Computed values

formula	space group	system	method	result
W2Nb2Ti3N7	P3m1	W-site Hf (Hf_W) (site 2 of 2), x_Hf = 25%	DFT-PBEsol	DOS near EF (about ±0.4 eV) 0.439 states/eV per atom
PtSTe	C2/m	neutral S antisite on the Pt site (S_Pt), 36 atoms per supercell	r2SCAN+rVV10	DOS near EF (about ±0.4 eV) 0.256 states/eV per atom
Mo2WPt6CuNi2	Cmmm	-	DFT-HSE06	DOS near EF (about ±0.4 eV) 0.701 states/eV per atom; Mo2WPt6Cu3–Mo2WPt6Ni3 mixing energy (Cmmm endmembers as reference) 3.013 meV atom⁻¹
Si4C3Ge	Pm	neutral Si antisite on the Ge site (Si_Ge), 32 atoms per supercell	optB88-vdW	DOS near EF (about ±0.4 eV) 0.095 states/eV per atom
CaF2-type CoSi2	-	Co-site Sn (Sn_Co), sublattice concentration 1/8	DFT (LDA)	DOS near EF (about ±0.4 eV) 0.231 states/eV per atom
CuPt14Ta	P4/mmm	Pt-site Al (Al_Pt) (site 5 of 5), x_Al = 7.14%	WC	DOS near EF (about ±0.4 eV) 0.848 states/eV per atom
Sr4TaTi3O12	Im-3m	-	r2SCAN+SOC	DOS near EF (about ±0.4 eV) 0.172 states/eV per atom
ordered Hf0.5Zr0.5NbN2	P-6m2	neutral N vacancy defect (v_N) (next to 3 Nb and 3 Zr), 32 atoms per supercell	HSE12s	DOS near EF (about ±0.4 eV) 0.316 states/eV per atom